Simulation summary

Compound  Symmetry  Case  Method  Remark  Result
a shorted capacitor of tetragonal (P4mm) PbTiO3 (001) between Pt(001) electrodes  -  17 cation planes thick, ending in PbO, at -1% biaxial strain, fcc Pt strained to fit the film, abrupt single-domain model, planes counted from the interface that the polarization points away from  r²SCAN+rVV10  not checked against measurements  average Bader charge of the cations in cation plane 1 1.44 e; average Bader charge of the cations in cation plane 2 2.28 e; average Bader charge of the cations in cation plane 3 1.43 e; average Bader charge of the cations in cation plane 4 2.28 e; average Bader charge of the cations in cation plane 5 1.43 e; average Bader charge of the cations in cation plane 6 2.28 e
Er-substituted anatase TiO₂ with 2 Er on the Ti sublattice and 1 vacancy on the O sublattice per 12 f.u.  -  lowest-energy config. found, stress σ = 0, s.g. P1  HSE06 on r²SCAN+rVV10 geometries  not checked against measurements; 4f levels left out  calculated band gap E_g 4.29 eV
amorphous In-Ga-Zn-O (In:Ga:Zn = 5:1:3)  -  Zn atom (bonded to 3 O and 1 H; to 4 O without the defect; 1.78 Å from the defect) at an O vacancy holding one H (charge -1; as H on metal; the missing O was bonded to 1 Ga and 2 Zn; nearest metals In at 1.6 Å, In at 1.8 Å, Zn at 1.9 Å, Zn at 3.5 Å and In at 3.6 Å)  HSE06 on r²SCAN geometries  such values missed their lab check; a learned potential made the glass; it may ionize in a larger cell; metals trap two of the electrons, and in HSE06 such forms are almost never as stable as charge +1  ⁶⁷Zn quadrupolar coupling constant C_Q -26.5 MHz
amorphous InGaZnO₄ with a low mass density of 4.75 g cm⁻³  -  O atom (bonded to 2 In and 1 Ga; 3.01 Å from the defect) at an O vacancy (charge 0; the missing O was bonded to 2 In and 1 Ga; nearest metals Ga at 1.6 Å, In at 1.8 Å, In at 2.4 Å, Ga at 3.4 Å and In at 3.6 Å)  r2SCAN  such values missed their lab check; a learned potential made the glass  ¹⁷O QCC (C_Q) 4.77 MHz; EFG asymmetry parameter η 0.73
N(Al)2(Ga) dangling-bond defect near the interfaces of Si₃N₄ with the polar faces of Al₀.₂₅Ga₀.₇₅N  -  0.8 Å into the Al0.25Ga0.75N from interface 2, the N face, (000-1), of Al0.25Ga0.75N against Si3N4, total charge 0, reaction: N-H + H′2 → N-H′ + HH′  HISS  one path at one site in one model; an end point may not be fully relaxed; more than one step, with one saddle converged; the path dips below its end; not checked against measurements  reverse activation energy 1.12 eV
one Sb interstitial in porous carbon-doped oxide (SiCOH) with a methyl-to-Si ratio of 2/3  -  q = +2, average of the lowest-energy sites of the cells  r2SCAN  the glass is a bond-switching model  Q_B(Sb) 1.20 e; total magnetic moment 1 Bohr magnetons
a-Si₃N₄ with an areal density of 4.3 per nm² for NH₂ and 4.3 per nm² for NH  -  reaction N-H* + MoO2Cl2 → N-MoO2Cl* + HCl at a full inhibitor layer of acetylacetone (enol) (bound by Hacac + NH2* → C5H7O2* + NH3; 3.4 per nm²), 1.16 nm² supercell  HSE06-D3(BJ)//r²SCAN+rVV10  not checked against measurements; from a constrained structure, not a true saddle; its edge-sharing tetrahedra may be unusually reactive; one patch of a glass that a learned potential made; the slab has a lower form  ΔE‡ relative to the separated reactants 2.91 eV; barrier height measured from the adsorbed state 3.91 eV
free pair of neutral rubidium and tantalum atoms  -  lowest-energy state found, classical scattering from the repulsive branch, as a function of c.m. collision energy  scalar-relativistic LDA  not checked against measurements  diffusion cross section at 100 eV 5.06 Å²; diffusion cross section at 300 eV 3.21 Å²; diffusion cross section at 1000 eV 1.80 Å²; diffusion cross section at 3000 eV 1.00 Å²
gaseous MoSF3  -  name: trifluorosulfidomolybdenum  ωB97X-D3(BJ)  -  ZPE 0.216 eV; lowest normal-mode frequency (harmonic) 105 cm-1; highest harmonic frequency 705 cm-1
Ge(100)-(2×1):H,OH (one of each per dimer, OH at the same end of every dimer in a row)  -  gain peak (mostly the antisymmetric deformation of CH3 bonded to Si) in the infrared difference spectrum (after less before, reacting groups only, field normal to the surface, 20 cm-1 line width) of the step O-H* + SiMe3(NMe2) → O-SiMe3* + HNMe2, cell area 1.3 nm²  r²SCAN+rVV10  not checked against measurements; this method's intensities are noisy on Si and Ge, and weak ones by twofold or more; the product may have lower forms  IR intensity gain per cell, expressed as a single line of equal peak height 2.8 km/mol
gaseous Te(iPr)⁺  -  triplet, cation of: isopropyltellurium  ωB97X-D3(BJ)  -  Te–C interatomic distance (central atom to ligand) 2.134 Å
amorphous HfO₂ with 6.7×10¹⁴ OH/cm²  -  reaction O-H* + Ru(dmbd)(CO)3 → O-Ru(CO)3(dmbd·H)* (Ru(dmbd)(CO)3 = tricarbonyl(2,3-dimethylbutadiene)ruthenium), 1.19 nm² supercell  r²SCAN+rVV10  this method missed its lab check on barriers; a lower path may exist; one patch of a glass that a learned potential made  barrier height measured from the adsorbed state 1.83 eV; ΔE‡ relative to the separated reactants 0.74 eV
free pair of neutral helium and platinum atoms  -  lowest state identified, atoms colliding head-on, vs. initial relative kinetic energy  scalar-relativistic MP2  not checked against measurements  internuclear separation at closest approach for E = 300 eV 0.4744 Å; internuclear separation at closest approach for E = 1000 eV 0.3025 Å; internuclear separation at closest approach for E = 3000 eV 0.1853 Å
Si(001)-(2×1), otherwise clean, 1 subsurface Sn atom under the site  -  reaction H* + H* → H2(g) (recombinative desorption) at neighbouring atoms of two dimers in one row (Si-H and Si-H), 2.36 nm² surface cell  r²SCAN+rVV10  not checked against measurements  ΔE_rxn (separated products) 1.84 eV; E_rxn, adsorbed final state, no desorption 1.78 eV; energy of desorption of the gaseous product 0.07 eV
short-circuited CoSi₂/o-ZrO₂/CoSi₂ heterostructure (polar Pca2_1 phase, Si-terminated electrodes, all layers (001)-oriented)  -  thickness = 8 cation planes, misfit strain applied to the fluorite-type CoSi₂ electrodes, abrupt interfaces and a single domain assumed, polarization w.r.t. nonpolar cubic fluorite  TASK on r²SCAN+rVV10 geometries  the same calculation in r2SCAN+rVV10 missed its lab check; includes any change in the interface's bonding  n-type SBH difference between polarization states (away from minus toward the electrode) -0.01 eV
gaseous WSCl4  -  name: tetrachlorosulfidotungsten  ωB97M-V without VV10//ωB97X-D3(BJ)  -  μ 1.30 D
AlMe2(OiPr) adsorbed on Si(100)-(2×1), with one H on each dimer atom  -  adsorbed as the whole molecule, 0.85 per square nanometre  r²SCAN+rVV10  at best metastable, as a reacted form is lower in r2SCAN+rVV10  shortest Al-H bond length between adsorbate and surface 2.07 Å; largest change in Al-C bond length on adsorption 0.017 Å
atomic F adsorbed on Si/Ti-terminated C54-TiSi2(131) (axes a < b < c)  -  -  rev-vdW-DF2  this method missed its lab check  adsorption energy (negative values indicate binding) -5.89 eV; ΔE_f [HF(g)/H₂(g) reference] -2.00 eV
gaseous Ir(allyl)(CO)2  -  name: (allyl)dicarbonyliridium  ωB97X-D3(BJ)  -  ZPE 2.406 eV
bixbyite In2O3  Ia-3  interstitial H, charge +1, no free-carrier scattering, 1e20 defects/cm³  PBEsol (partly with r²SCAN force constants) + T-matrix and Boltzmann transport  the same calculation in r2SCAN missed its lab check on dopants that give free carriers; the defect's scattering is probably a little low  mean defect-induced phonon scattering rate at 0.5 THz 0.013 ns⁻¹; mean defect-induced phonon scattering rate at 1 THz 0.23 ns⁻¹; mean defect-induced phonon scattering rate at 1.5 THz 1.3 ns⁻¹; mean defect-induced phonon scattering rate at 2 THz 5.4 ns⁻¹; mean defect-induced phonon scattering rate at 3 THz 23 ns⁻¹; mean defect-induced phonon scattering rate at 4 THz 28 ns⁻¹
corundum (Al₂O₃)  -  phosphorus substitutional on aluminum (P_{Al}), charge -3, spin 1/2, about C1 symmetry, nucleus: O with 3 Al at 1.78 to 1.92 Å and 1 P at 1.94 Å, 1.94 Å from the atom with the most spin  HSE06  this charge is never the stable one  principal component of A(¹⁷O) with the smallest absolute value -17.6 MHz; intermediate-magnitude principal value of the ¹⁷O hyperfine tensor -19.1 MHz; ¹⁷O HFC principal value A_ii (greatest in magnitude) -43.8 MHz; core correction A_1c to the ¹⁷O Fermi-contact hyperfine coupling 5.49 MHz
Al₃Pd₂  P-3m1  decohesion between adjacent (0001) planes, D513 structure, cut between atomic planes 1.50 Å apart, with Al outermost on both sides  r2SCAN  -  broken-bond density 32.5 per nm²; longitudinal stiffness coefficient C_nnnn along the plane normal n 285 GPa
AlCu(100)  C2/m  outer planes as cut: AlCu/Cu/Al/Al at depths of 0.0/1.1/1.2/1.5 Å, axes: 12.1 × 4.1 × 6.9 Å  RPBE//rev-vdW-DF2  not checked against measurements  surface energy 1.60 J m⁻²
Si–O bond scission in Si(OSiH₃)F₂-OSiH₃, a molecular model of SiO₂, via acidic hydrolysis with H₃O⁺ in water  -  3 additional explicit water molecules, 1 M etchant, associative mechanism  ωB97M-V/SMD//B3LYP-D4  this method missed its lab check; probably too high, as the hydronium must stay beside the bond  electronic energy ΔE of the prereaction complex referenced to the free reactants -27.0 kJ mol⁻¹; electronic energy of the first transition state (Si-O bond formation) relative to the separated reactants -6.8 kJ mol⁻¹; ΔE_el (separated reactants → INT1 adduct) -13.3 kJ mol⁻¹; electronic energy of the second saddle point (H transfer) relative to the separated-reactant asymptote 10.2 kJ mol⁻¹; electronic energy change on forming the second intermediate (an adduct) from the isolated reactants 5.3 kJ mol⁻¹; E_el(INT3, adduct) − E_el(separated reactants) 5.6 kJ mol⁻¹